When SiHCl3 adsorbed on the Si-terminated (112) surface of tetragonal WSi2 precovered with Si at 14.5 nm⁻² (1.24 nm² surface supercell) is calculated with rev-vdW-DF2 (remark: an adsorbed state may be short-lived; the search may have missed a lower arrangement of the layer), the max. Cl-Si bond length (adsorbate) is 2.06 angstrom and the Si-H bond length of the adsorbed species is 1.47 angstrom.
When adsorbed SiH2Cl2 on Si-terminated NbSi2(10-12) carrying 16.3 pre-adsorbed F per nm² (1.53 nm² surface supercell) is calculated with rev-vdW-DF2 (remark: the surface itself rearranges; the layer rearranges into a lower form than its reference; it may split as it lands; may include a further rebuilding of the surface), the max. Cl-Si bond length (adsorbate) is 2.04 angstrom and the max. Si-H bond length (adsorbate) is 1.53 angstrom.
We ran rev-vdW-DF2 on SiHCl3 adsorbed on Si-terminated TaSi2(10-12) precovered with 7.9 CH3 per nm² (1.53 nm² cell) (remark: the surface itself rearranges; the layer has a lower arrangement that the search missed) and found that its max. Cl-Si bond length (adsorbate) is 2.05 angstrom and its Si-H bond length of the adsorbed species is 1.48 angstrom.
We ran rev-vdW-DF2 on SiCl4 adsorbed on Ni/Si-terminated NiSi(111) precovered with 1.3 iPr-amd per nm² (1.54 nm² cell, iPr-amd: N,N'-diisopropylacetamidinate) and found that its max. Cl-Si bond length (adsorbate) is 2.04 angstrom.
When SiCl4 adsorbed on Si-terminated NiSi2(111) precovered with 5.2 Cl per nm² (1.15 nm² cell) is calculated with rev-vdW-DF2, the max. Cl-Si bond length (adsorbate) is 2.04 angstrom.
We ran rev-vdW-DF2 on Si2Cl6/iPr-amd-covered CoSi2(111) (Si-terminated, 1.3 iPr-amd/nm²) (1.49 nm² cell, iPr-amd: N,N'-diisopropylacetamidinate) and found that its max. Cl-Si bond length (adsorbate) is 2.06 angstrom and its r(Si–Si) within the adsorbate is 2.35 angstrom.